Computed values

| Compound | System | Functional | Remark | Thermochemical threshold Eth(0 K) [eV] |
|---|---|---|---|---|
| gas-phase dissociative ionization e⁻ + Ir(allyl)(CO) → Ir(allyl)⁺ + CO + 2 e⁻ | - | CCSD(T)//ωB97X-D3(BJ) | not checked against measurements | 9.57 |
| gas-phase ion-pair formation e⁻ + SnMe2(vinyl) → SnMe2⁺ + C2H3⁻ + e⁻ | - | CCSD(T)//ωB97X-D3(BJ) | not checked against measurements | 9.11 |
| electron-induced heterolytic dissociation RhCl(PF₃)₂ → RhCl(PF₃)⁻ + PF₃⁺ in the gas phase | - | PBE0-D3(BJ)//ωB97X-D3(BJ) | not checked against measurements | 10.25 |
| gas-phase ion-pair formation e⁻ + SiMe2(iBu) → SiMe(iBu)⁺ + CH3⁻ + e⁻ | - | PBE0-D3(BJ)//ωB97X-D3(BJ) | not checked against measurements | 10.04 |
| gas-phase dissociative electron attachment e⁻ + MoCpH(CO)2 → MoCp(CO)2⁻ + H | - | B2GP-PLYP-D3(BJ)//ωB97X-D3(BJ) | not checked against measurements; a ground state's spin is unsure | 0.80 |
| the gas-phase dissociative ionization e⁻ + Hf(SMe)4 → Hf(SMe)3 + SMe⁺ + 2 e⁻ | - | ωB97M-V//ωB97X-D3(BJ) | not checked against measurements | 13.20 |
| the gas-phase dissociative electron attachment e⁻ + MoO2(NH2)2 → MoO(NH2)2⁻ + O | - | r²SCAN-D4//ωB97X-D3(BJ) | not checked against measurements | 6.24 |
| F⁻ production by DEA to gas-phase TiF₂Cl₂ with TiFCl₂ as the neutral fragment | - | CCSD(T)//ωB97X-D3(BJ) | not checked against measurements; some of this molecule's thresholds have a large triples correction | 2.26 |
| gas-phase reaction e + ZrCl₃I → ZrCl₂I + Cl⁺ + 2e | - | CCSD(T)//ωB97X-D3(BJ) | not checked against measurements | 17.78 |
| gas-phase reaction e + MoF₂(NH₂) → MoF(NH₂) + F⁺ + 2e | - | PBE0-D3(BJ)//ωB97X-D3(BJ) | not checked against measurements | 22.82 |
| gas-phase ion-pair formation e⁻ + Hf(NMe2)(OH) → Hf(NMe2)⁺ + OH⁻ + e⁻ | - | ωB97M-V//ωB97X-D3(BJ) | not checked against measurements | 9.81 |
| the gas-phase dissociative ionization e⁻ + GaH(OH) → Ga(OH) + H⁺ + 2 e⁻ | - | ωB97M-V//ωB97X-D3(BJ) | not checked against measurements | 14.44 |
| gas-phase dissociative attachment (e + ReO₂(OH) → OH + ReO₂⁻) | - | B2GP-PLYP-D3(BJ)//ωB97X-D3(BJ) | not checked against measurements | 2.91 |
| the gas-phase ion-pair formation e⁻ + C2F5CH=CH2 → CF3CFCHCH2⁺ + F⁻ + e⁻ | parent molecule: 3,3,4,4,4-pentafluoro-1-butene | B2GP-PLYP-D3(BJ)//ωB97X-D3(BJ) | not checked against measurements | 9.41 |
| gas-phase dissociative ionization e⁻ + TaMeCl → TaMe⁺ + Cl + 2 e⁻ | - | PBE0-D3(BJ)//ωB97X-D3(BJ) | not checked against measurements; a ground state's spin is unsure | 11.68 |
| the gas-phase ion-pair formation e⁻ + NEt2 → NEt⁺ (rearranged) + C2H5⁻ + e⁻ | parent molecule: diethylaminyl radical | r²SCAN-D4//ωB97X-D3(BJ) | not checked against measurements | 10.22 |
| reaction GaHI₂(g) + e⁻ → GaI₂⁺(g) + H(g) + 2e⁻ | - | B2GP-PLYP-D3(BJ)//ωB97X-D3(BJ) | not checked against measurements | 10.26 |
| dissociative ionization of gaseous RhBr(CO)₂ to RhBr(CO)⁺ + CO + 2e⁻ by electron impact | - | r²SCAN-D4//ωB97X-D3(BJ) | not checked against measurements; an electronic state is unsure | 11.06 |
| Cl⁻ production by DEA to gas-phase FeCl(CO)₃ with Fe(CO)₃ as the neutral fragment | - | B2GP-PLYP-D3(BJ)//ωB97X-D3(BJ) | not checked against measurements; a ground state's spin is unsure; spin-contaminated | 0.04 |
| electron-impact ion-pair formation from gas-phase Nb(O)H giving NbO⁺ and H⁻ | - | CCSD(T)//ωB97X-D3(BJ) | not checked against measurements; some of this molecule's thresholds have a large triples correction | 9.16 |
| the gas-phase ion-pair formation e⁻ + PF2Cl → PF2⁺ + Cl⁻ + e⁻ | - | CCSD(T)//ωB97X-D3(BJ) | not checked against measurements | 8.95 |
| gas-phase dissociative ionization e⁻ + SbHMe → SbH + CH3⁺ + 2 e⁻ | - | PBE0-D3(BJ)//ωB97X-D3(BJ) | not checked against measurements | 12.20 |
| IrO₃⁻ formation by electron attachment to gas-phase IrO₄ with loss of a neutral oxygen atom | - | PBE0-D3(BJ)//ωB97X-D3(BJ) | not checked against measurements | -0.88 |
| dissociative attachment of a free electron to an isolated MnF molecule producing Mn and F⁻ | - | ωB97M-V//ωB97X-D3(BJ) | not checked against measurements | 1.07 |
| gas-phase dissociative electron attachment e⁻ + SiF(OMe)3 → Si(OMe)3⁻ + F | - | ωB97M-V//ωB97X-D3(BJ) | not checked against measurements | 5.57 |
| O⁻ production by DEA to gas-phase As(O)H₂ with AsH₂ as the neutral fragment | - | CCSD(T)//ωB97X-D3(BJ) | not checked against measurements | 1.89 |
| gas-phase reaction e + ReOCl₂ → ReOCl + Cl⁺ + 2e | - | PBE0-D3(BJ)//ωB97X-D3(BJ) | not checked against measurements | 17.31 |
| gas-phase dissociative electron attachment e⁻ + AlCl(OiPr) → AlCl⁻ + OiPr | - | B2GP-PLYP-D3(BJ)//ωB97X-D3(BJ) | not checked against measurements | 2.87 |
| reaction LuH₃(g) + e⁻ → LuH₂⁺(g) + H(g) + 2e⁻ | - | r²SCAN-D4//ωB97X-D3(BJ) | not checked against measurements | 9.48 |
| gas-phase ion-pair formation e⁻ + GeMe2(OMe)2 → GeMe(OMe)2⁺ + CH3⁻ + e⁻ | - | r²SCAN-D4//ωB97X-D3(BJ) | not checked against measurements | 9.94 |
| gas-phase dissociative ionization e⁻ + BMe2(AsH3) → BMe(AsH3)⁺ + CH3 + 2 e⁻ | - | r²SCAN-D4//ωB97X-D3(BJ) | not checked against measurements; the neutral has a lower form | 9.98 |
| RuCl₂Br⁻ formation by electron attachment to gas-phase RuCl₃Br with loss of a neutral chlorine atom | - | B2GP-PLYP-D3(BJ)//ωB97X-D3(BJ) | not checked against measurements; a ground state's spin is unsure | -0.98 |